crystal  space group  system  functional  result
hafnium diantimonide  P4/nmm  -  vdW-DF-cx  density of states within about 0.4 eV of the Fermi level 0.356 states/eV per atom
IrGe  Pnma  -  MVS  density of states within about 0.4 eV of the Fermi level 0.461 states/eV per atom
Zr$_4$CuZnGa$_2$  R-3m  -  DFT (r2SCAN)  density of states within about 0.4 eV of the Fermi level 0.626 states/eV per atom
BaSrAg$_4$Al$_2$  C2/m  2:2 superlattice  DFT (r2SCAN)  density of states within about 0.4 eV of the Fermi level 0.532 states/eV per atom
HfMn2Co2Zn  P-4m2  2 + 2 superlattice  HSE03  density of states within about 0.4 eV of the Fermi level 0.521 states/eV per atom; spin polarisation near the Fermi level -26.16 %; largest spin moment on one atom 3.710 μB
Ti6GeSb  Amm2  1 + 1 superlattice  DFT (PBEsol)  density of states within about 0.4 eV of the Fermi level 1.008 states/eV per atom
VMoWSi$_3$C$_6$  P3m1  1:1 superlattice  DFT (r2SCAN)  density of states within about 0.4 eV of the Fermi level 0.407 states/eV per atom
Zr$_8$Cu$_2$AsP  P422  1:1 superlattice  optB86b-vdW  density of states within about 0.4 eV of the Fermi level 0.931 states/eV per atom
MnRhCoGa  F-43m  -  DFT (LDA)  density of states within about 0.4 eV of the Fermi level 0.607 states/eV per atom; spin polarisation near the Fermi level 70.81 %; shear modulus (Hill average) 94.52 GPa; Young's modulus (Hill average) 250.2 GPa; elastic constant C11 310.8 GPa; elastic constant C12 199.3 GPa
LaPtGe2  Cmcm  -  DFT (PBEsol)  density of states within about 0.4 eV of the Fermi level 0.382 states/eV per atom
MgLa2N2  I4/mmm  -  revTPSS  density of states within about 0.4 eV of the Fermi level 0.366 states/eV per atom
BaAg$_2$Ga  R-3m  -  DFT (PBEsol)  density of states within about 0.4 eV of the Fermi level 0.547 states/eV per atom